Simulation summary

formula; space group; theory; ε″ (interband, 3 eV); ε″ (interband, 5 eV)
tetragonal V4MoRu; P4/mmm, no. 123; r2SCAN meta-GGA; 27; 12